Calculated properties

Compound, Symmetry, Theory, Remark, Mixing enthalpy with respect to Fm-3m LiF and Fm-3m NaF [meV per atom]
Na2LiF3, Immm, PW91, doubtful: it includes the strain energy of another functional's geometry, 42.76